Relaxed structures from a DFT study of Ta on Si's site at the Si core of the Lomer edge dislocation in SiC (F-43m)

They can include metastable forms and reference structures, such as a clean host or a free molecule. Learned potentials proposed many of the starting structures, and made any amorphous part.

The defect in the dipole's cell (C280Si279Ta, charge -1), relaxed in r2SCAN:
560
Lattice="15.3561 -15.482 -1.5404 15.3562 15.482 1.5401 0 0 12.3218" pbc="T T T"
Si 15.31 -13.823 0
C 13.915 -12.653 0.001
C 16.967 -12.727 0
Si 15.75 -9.396 0.001
Si 18.832 -9.438 0.005
Si 12.739 -9.319 0
Si 9.73 -9.208 0.001
C 20.436 -8.355 0
C 14.278 -8.265 0
C 17.316 -8.306 0.001
C 8.187 -8.195 0.001
C 11.271 -8.207 0
Si 6.648 -5.165 0.001
Si 9.728 -5.161 0
Si 12.737 -5.068 0
Si 15.736 -4.987 0.001
Si 18.823 -4.948 0.002
Si 21.964 -4.881 0.002
Si 25.116 -4.881 0.001
C 8.186 -4.176 0.001
C 5.173 -4.065 0.003
C 11.195 -4.055 -0.001
C 14.167 -3.906 0.001
C 17.218 -3.862 0.001
C 20.341 -3.792 0.002
C 26.743 -3.791 0
C 23.541 -3.693 0.001
Si 7.025 -1.059 0
Si 9.341 -1.024 -0.005
Si 4.125 -0.714 0.015
Si 12.207 -0.673 0
Si 1.104 -0.595 0.001
Si 15.255 -0.582 0.001
Si 18.355 -0.517 0.002
Si 28.723 -0.52 0
Si 21.547 -0.367 0.002
Si 25.532 -0.368 0.001
C 5.805 0.322 0.06
C 15.065 -14.908 1.541
Si 14.075 -11.565 1.541
Si 17.124 -11.632 1.542
C 18.76 -10.56 1.543
C 15.665 -10.49 1.541
C 12.678 -10.375 1.54
Si 8.188 -7.184 1.541
Si 11.275 -7.186 1.54
Si 14.29 -7.195 1.541
Si 17.328 -7.192 1.542
Si 20.437 -7.203 1.542
Si 23.542 -7.205 1.542
C 6.64 -6.177 1.541
C 9.734 -6.175 1.54
C 12.778 -6.117 1.54
C 15.79 -6.083 1.541
C 18.869 -6.076 1.541
C 21.988 -6.036 1.542
Si 8.191 -3.174 1.54
Si 5.242 -3.025 1.543
Si 11.127 -3.01 1.538
Si 14.046 -2.821 1.541
Si 17.099 -2.76 1.542
Si 20.255 -2.668 1.543
Si 26.825 -2.668 1.54
Si 23.537 -2.538 1.542
C 6.767 -2.053 1.546
C 9.6 -2.04 1.535
C 3.911 -1.779 1.55
C 12.449 -1.757 1.54
C 15.469 -1.671 1.54
C 18.562 -1.613 1.542
C 28.522 -1.614 1.541
C 21.771 -1.481 1.542
C 25.312 -1.48 1.541
Si 10.158 1.436 1.541
Si 3.039 1.593 1.543
Si 13.334 1.597 1.538
Si 16.419 1.658 1.54
Si 19.436 1.754 1.541
Si 27.648 1.757 1.54
Si 22.252 2.083 1.542
Si 24.831 2.084 1.541
C 8.193 2.416 1.535
C 4.771 2.655 1.548
C 11.602 2.66 1.536
C 14.765 2.759 1.538
C 17.815 2.83 1.539
C 20.7 3.046 1.542
C 26.386 3.048 1.54
C 23.543 3.321 1.541
Si 6.629 5.949 1.543
Si 9.762 5.959 1.546
Si 12.904 6.043 1.54
Si 15.982 6.083 1.54
Si 18.992 6.16 1.541
Si 22.001 6.272 1.541
C 8.19 7.112 1.541
C 11.303 7.136 1.542
C 14.417 7.179 1.54
C 17.454 7.217 1.541
C 20.46 7.274 1.541
Si 18.989 10.404 1.542
Si 12.904 10.532 1.541
Si 15.99 10.486 1.541
C 14.509 11.619 1.541
C 17.557 11.567 1.542
Si 6.223 1.448 1.57
Si 15.314 -13.821 3.08
C 13.917 -12.653 3.081
C 16.97 -12.727 3.081
Si 15.75 -9.395 3.081
Si 18.83 -9.438 3.082
Si 12.739 -9.319 3.081
Si 9.73 -9.208 3.081
C 20.433 -8.353 3.082
C 14.277 -8.264 3.081
C 17.314 -8.305 3.082
C 8.187 -8.196 3.081
C 11.27 -8.207 3.081
Si 6.65 -5.163 3.081
Si 9.729 -5.16 3.08
Si 12.738 -5.068 3.08
Si 15.736 -4.987 3.082
Si 18.823 -4.948 3.082
Si 21.964 -4.88 3.082
Si 25.116 -4.88 3.081
C 8.188 -4.175 3.08
C 5.177 -4.062 3.083
C 11.196 -4.054 3.079
C 14.167 -3.906 3.081
C 17.219 -3.862 3.082
C 20.341 -3.792 3.082
C 26.744 -3.791 3.081
C 23.542 -3.693 3.082
Si 7.042 -1.038 3.085
Si 9.341 -1.034 3.08
Si 4.17 -0.683 3.082
Si 12.205 -0.675 3.081
Si 1.119 -0.588 3.081
Si 15.254 -0.582 3.081
Si 18.355 -0.517 3.082
Si 28.728 -0.518 3.08
Si 21.548 -0.367 3.082
Si 25.534 -0.367 3.081
C 5.898 0.375 3.09
C 10.484 0.378 3.079
C 2.797 0.511 3.082
C 13.582 0.516 3.078
C 16.669 0.575 3.08
C 19.762 0.672 3.081
C 27.326 0.673 3.081
C 22.724 1.067 3.082
C 24.362 1.068 3.081
Si 8.188 3.588 3.083
Si 4.907 3.769 3.089
Si 11.469 3.766 3.079
Si 14.606 3.851 3.079
Si 17.655 3.916 3.08
Si 20.607 4.097 3.082
Si 26.479 4.099 3.081
Si 23.543 4.285 3.082
C 6.596 4.785 3.082
C 9.78 4.786 3.079
C 12.971 4.924 3.078
C 16.066 4.993 3.079
C 19.053 5.107 3.081
C 22.013 5.268 3.082
C 25.074 5.269 3.081
Si 11.294 8.282 3.082
Si 14.401 8.288 3.08
Si 17.44 8.282 3.081
Si 20.457 8.293 3.082
C 9.741 9.447 3.082
C 12.862 9.408 3.081
C 15.94 9.397 3.081
C 18.951 9.361 3.082
Si 17.674 12.645 3.085
Si 14.625 12.719 3.081
C 16.257 13.804 3.082
C 15.065 -14.908 4.621
Si 14.075 -11.565 4.621
Si 17.125 -11.632 4.621
C 18.761 -10.56 4.622
C 15.666 -10.49 4.622
C 12.678 -10.375 4.621
Si 8.189 -7.184 4.621
Si 11.275 -7.186 4.621
Si 14.29 -7.194 4.621
Si 17.328 -7.192 4.622
Si 20.437 -7.202 4.622
Si 23.542 -7.205 4.621
C 6.641 -6.177 4.621
C 9.735 -6.175 4.621
C 12.778 -6.116 4.621
C 15.79 -6.083 4.622
C 18.869 -6.076 4.623
C 21.988 -6.036 4.622
Si 8.19 -3.173 4.62
Si 5.249 -3.02 4.621
Si 11.129 -3.013 4.62
Si 14.047 -2.822 4.622
Si 17.099 -2.76 4.622
Si 20.255 -2.669 4.623
Si 26.826 -2.668 4.62
Si 23.538 -2.538 4.622
C 6.77 -2.051 4.62
C 9.605 -2.046 4.62
C 3.927 -1.764 4.621
C 12.45 -1.758 4.621
C 15.469 -1.671 4.621
C 18.562 -1.613 4.622
C 28.525 -1.613 4.621
C 21.771 -1.481 4.623
C 25.314 -1.48 4.622
Si 6.246 1.446 4.621
Si 10.148 1.437 4.619
Si 3.049 1.598 4.622
Si 13.331 1.597 4.619
Si 16.417 1.658 4.62
Si 19.436 1.754 4.621
Si 27.649 1.757 4.621
Si 22.253 2.083 4.622
Si 24.832 2.084 4.621
C 8.182 2.413 4.62
C 4.782 2.655 4.624
C 11.596 2.659 4.617
C 14.763 2.759 4.618
C 17.814 2.83 4.62
C 20.699 3.046 4.622
C 26.386 3.047 4.621
C 23.543 3.321 4.622
Si 9.752 5.949 4.62
Si 6.623 5.951 4.622
Si 12.9 6.04 4.619
Si 15.98 6.083 4.62
Si 18.991 6.16 4.621
Si 22.001 6.272 4.622
C 8.187 7.112 4.621
C 11.297 7.131 4.619
C 14.415 7.177 4.619
C 17.453 7.216 4.621
C 20.46 7.273 4.622
Si 18.992 10.406 4.622
Si 12.905 10.533 4.62
Si 15.992 10.488 4.622
C 14.512 11.62 4.621
C 17.56 11.567 4.624
Si 15.311 -13.823 6.161
C 13.916 -12.653 6.161
C 16.968 -12.727 6.162
Si 15.751 -9.396 6.162
Si 18.832 -9.438 6.16
Si 12.74 -9.319 6.161
Si 9.73 -9.208 6.161
C 20.435 -8.355 6.163
C 14.278 -8.264 6.161
C 17.316 -8.306 6.163
C 8.188 -8.196 6.161
C 11.271 -8.207 6.161
Si 6.65 -5.164 6.161
Si 9.729 -5.16 6.161
Si 12.738 -5.068 6.162
Si 15.736 -4.987 6.162
Si 18.823 -4.948 6.163
Si 21.965 -4.881 6.163
Si 25.117 -4.88 6.161
C 8.188 -4.176 6.161
C 5.176 -4.063 6.159
C 11.196 -4.055 6.162
C 14.167 -3.907 6.162
C 17.219 -3.862 6.162
C 20.341 -3.792 6.163
C 26.744 -3.791 6.16
C 23.542 -3.693 6.162
Si 7.041 -1.039 6.156
Si 9.341 -1.034 6.16
Si 4.17 -0.683 6.159
Si 12.205 -0.675 6.161
Si 1.119 -0.587 6.16
Si 15.254 -0.582 6.161
Si 18.355 -0.517 6.163
Si 28.729 -0.518 6.161
Si 21.548 -0.367 6.163
Si 25.534 -0.367 6.162
C 5.897 0.374 6.154
C 10.483 0.378 6.159
C 2.797 0.511 6.162
C 13.582 0.516 6.159
C 16.668 0.575 6.16
C 19.763 0.672 6.161
C 27.326 0.673 6.161
C 22.724 1.067 6.163
C 24.362 1.068 6.162
Si 8.189 3.588 6.158
Si 4.908 3.769 6.158
Si 11.468 3.766 6.158
Si 14.606 3.851 6.159
Si 17.655 3.916 6.16
Si 20.607 4.097 6.162
Si 26.479 4.099 6.161
Si 23.543 4.285 6.162
C 6.597 4.785 6.162
C 9.779 4.787 6.16
C 12.971 4.924 6.158
C 16.066 4.993 6.159
C 19.053 5.107 6.161
C 22.013 5.268 6.162
C 25.074 5.269 6.161
Si 11.294 8.282 6.159
Si 14.401 8.287 6.159
Si 17.44 8.282 6.16
Si 20.458 8.293 6.161
C 9.741 9.447 6.161
C 12.862 9.409 6.159
C 15.94 9.396 6.16
C 18.952 9.36 6.161
Si 14.629 12.721 6.16
Si 17.684 12.654 6.16
C 16.263 13.808 6.161
C 15.057 -14.91 7.701
Si 14.075 -11.565 7.702
Si 17.123 -11.635 7.702
C 18.764 -10.562 7.703
C 15.667 -10.49 7.702
C 12.678 -10.375 7.701
Si 8.189 -7.184 7.702
Si 11.275 -7.186 7.701
Si 14.29 -7.195 7.702
Si 17.329 -7.192 7.703
Si 20.438 -7.203 7.703
Si 23.543 -7.205 7.701
C 6.641 -6.177 7.701
C 9.735 -6.175 7.701
C 12.778 -6.117 7.702
C 15.79 -6.083 7.703
C 18.87 -6.077 7.703
C 21.989 -6.037 7.703
Si 8.192 -3.176 7.7
Si 5.243 -3.026 7.699
Si 11.128 -3.011 7.703
Si 14.046 -2.822 7.702
Si 17.099 -2.76 7.703
Si 20.255 -2.669 7.704
Si 26.825 -2.668 7.701
Si 23.538 -2.538 7.703
C 6.767 -2.056 7.694
C 9.601 -2.041 7.705
C 3.912 -1.778 7.692
C 12.448 -1.756 7.702
C 15.468 -1.671 7.702
C 18.562 -1.613 7.703
C 28.522 -1.614 7.701
C 21.771 -1.481 7.703
C 25.313 -1.48 7.702
Si 10.156 1.437 7.699
Si 6.234 1.453 7.668
Si 3.04 1.593 7.7
Si 13.334 1.597 7.699
Si 16.419 1.658 7.701
Si 19.436 1.754 7.702
Si 27.648 1.757 7.701
Si 22.253 2.083 7.703
Si 24.831 2.084 7.702
C 8.195 2.415 7.703
C 4.776 2.655 7.701
C 11.6 2.661 7.698
C 14.765 2.759 7.699
C 17.815 2.83 7.7
C 20.7 3.046 7.703
C 26.386 3.048 7.701
C 23.543 3.321 7.702
Si 6.628 5.951 7.7
Si 9.761 5.96 7.694
Si 12.904 6.043 7.697
Si 15.982 6.083 7.699
Si 18.992 6.16 7.701
Si 22.002 6.272 7.702
C 8.19 7.113 7.701
C 11.303 7.137 7.696
C 14.417 7.179 7.698
C 17.454 7.216 7.7
C 20.461 7.273 7.702
Si 18.992 10.405 7.7
Si 12.905 10.532 7.7
Si 15.992 10.487 7.699
C 14.512 11.619 7.7
C 17.56 11.568 7.698
Si 15.302 -13.825 9.241
C 13.911 -12.653 9.242
C 16.956 -12.73 9.241
Si 15.751 -9.396 9.242
Si 18.834 -9.438 9.243
Si 12.74 -9.319 9.242
Si 9.73 -9.208 9.242
C 20.436 -8.355 9.243
C 14.278 -8.265 9.242
C 17.317 -8.307 9.243
C 8.188 -8.195 9.242
C 11.271 -8.207 9.242
Si 6.648 -5.165 9.241
Si 9.728 -5.161 9.242
Si 12.737 -5.068 9.242
Si 15.736 -4.987 9.243
Si 18.823 -4.948 9.243
Si 21.965 -4.881 9.243
Si 25.116 -4.881 9.242
C 8.186 -4.177 9.241
C 5.173 -4.065 9.24
C 11.195 -4.055 9.242
C 14.167 -3.906 9.242
C 17.219 -3.862 9.243
C 20.341 -3.792 9.243
C 26.743 -3.791 9.241
C 23.542 -3.693 9.243
Si 7.03 -1.065 9.239
Si 9.343 -1.025 9.245
Si 4.124 -0.717 9.231
Si 12.207 -0.672 9.242
Si 1.105 -0.594 9.24
Si 15.255 -0.582 9.242
Si 18.355 -0.517 9.243
Si 28.723 -0.52 9.241
Si 21.548 -0.367 9.243
Si 25.532 -0.368 9.242
C 5.819 0.319 9.182
C 10.486 0.386 9.243
C 2.781 0.505 9.241
C 13.585 0.517 9.24
C 16.67 0.575 9.241
C 19.763 0.672 9.242
C 27.323 0.673 9.242
C 22.724 1.068 9.243
C 24.361 1.068 9.242
Si 8.244 3.609 9.233
Si 4.916 3.773 9.228
Si 11.486 3.77 9.238
Si 14.613 3.852 9.239
Si 17.657 3.916 9.241
Si 20.608 4.097 9.243
Si 26.479 4.099 9.241
Si 23.543 4.285 9.242
C 6.612 4.779 9.247
C 9.803 4.808 9.232
C 12.98 4.929 9.237
C 16.07 4.994 9.239
C 19.054 5.107 9.242
C 22.013 5.268 9.242
C 25.074 5.269 9.242
Si 11.295 8.282 9.239
Si 14.402 8.288 9.239
Si 17.44 8.282 9.24
Si 20.458 8.293 9.241
C 9.742 9.447 9.241
C 12.863 9.408 9.24
C 15.94 9.397 9.24
C 18.951 9.361 9.24
Si 17.675 12.646 9.236
Si 14.626 12.719 9.24
C 16.258 13.805 9.24
C 15.056 -14.91 10.782
Si 14.074 -11.565 10.782
Si 17.123 -11.635 10.782
C 18.764 -10.561 10.783
C 15.667 -10.491 10.782
C 12.678 -10.375 10.782
Si 8.188 -7.184 10.782
Si 11.275 -7.186 10.782
Si 14.29 -7.195 10.782
Si 17.329 -7.193 10.783
Si 20.438 -7.203 10.783
Si 23.544 -7.205 10.783
C 6.64 -6.177 10.782
C 9.734 -6.176 10.782
C 12.778 -6.117 10.782
C 15.79 -6.083 10.783
C 18.87 -6.077 10.783
C 21.989 -6.037 10.783
Si 8.187 -3.179 10.782
Si 5.236 -3.032 10.782
Si 11.125 -3.011 10.782
Si 14.046 -2.821 10.783
Si 17.099 -2.76 10.783
Si 20.255 -2.669 10.784
Si 26.824 -2.669 10.782
Si 23.537 -2.538 10.783
C 6.757 -2.062 10.781
C 9.595 -2.041 10.782
C 3.909 -1.777 10.783
C 12.446 -1.756 10.782
C 15.468 -1.671 10.782
C 18.562 -1.613 10.783
C 28.52 -1.614 10.782
C 21.771 -1.481 10.784
C 25.312 -1.481 10.782
Ta 6.394 1.444 10.774
Si 10.191 1.468 10.781
Si 3.013 1.576 10.787
Si 13.345 1.601 10.78
Si 16.422 1.659 10.781
Si 19.438 1.754 10.782
Si 27.645 1.757 10.782
Si 22.253 2.083 10.783
Si 24.831 2.084 10.782
C 8.373 2.461 10.778
C 4.729 2.648 10.791
C 11.636 2.666 10.778
C 14.775 2.76 10.779
C 17.818 2.83 10.781
C 20.701 3.047 10.783
C 26.384 3.048 10.781
C 23.542 3.321 10.783
Si 6.629 5.952 10.783
Si 9.764 5.96 10.78
Si 12.906 6.043 10.779
Si 15.983 6.083 10.78
Si 18.992 6.16 10.782
Si 22.002 6.273 10.782
C 8.192 7.112 10.782
C 11.304 7.136 10.78
C 14.419 7.18 10.78
C 17.454 7.217 10.781
C 20.461 7.274 10.782
Si 18.989 10.403 10.78
Si 12.904 10.532 10.781
Si 15.99 10.486 10.78
C 14.51 11.618 10.781
C 17.558 11.567 10.78
C 10.486 0.386 12.317
C 2.776 0.503 12.326
C 13.585 0.516 12.319
C 16.67 0.575 12.321
C 19.763 0.672 12.322
C 27.322 0.673 12.322
C 22.724 1.068 12.324
C 24.361 1.068 12.323
Si 8.246 3.609 12.33
Si 4.912 3.772 12.343
Si 11.487 3.77 12.321
Si 14.613 3.851 12.32
Si 17.657 3.916 12.321
Si 20.608 4.097 12.323
Si 26.479 4.099 12.322
Si 23.543 4.285 12.323
C 6.611 4.777 12.318
C 9.804 4.807 12.329
C 12.981 4.929 12.321
C 16.07 4.994 12.321
C 19.054 5.107 12.323
C 22.013 5.269 12.323
C 25.074 5.269 12.322
Si 11.295 8.283 12.322
Si 14.402 8.288 12.321
Si 17.44 8.283 12.322
Si 20.457 8.293 12.323
C 9.742 9.447 12.323
C 12.862 9.408 12.322
C 15.94 9.397 12.322
C 18.951 9.361 12.322
Si 17.67 12.644 12.322
Si 14.623 12.717 12.321
C 16.254 13.803 12.322
